crystal & system & functional & remark & energy of the transition state with respect to the neutral site plus free H$_{2}$ [eV] \\
\hline
regular Al-O bond near the a-Al$_{2}$O$_{3}$/a-InGaZn$_{4}$O$_{7}$ interface & 1.3 Å into the amorphous Al2O3 from interface 2, total charge 0, reaction: Al-O + H2 → Al-H + H-O & DFT-HSE06 & one path at one site in one model; more than one step, with one saddle converged; not checked against measurements & 2.88 \\
O vacancy near the interface of m-HfO$_{2}$(001) on a-SiO$_{2}$ & 0.6 Å into the amorphous SiO2 from interface 1, total charge 0, reaction: the O vacancy + H2 → 2 H on its cations & DFT-HSE06 & one path at one site in one model; a lower spin state wasn't relaxed; not checked against measurements & 2.19 \\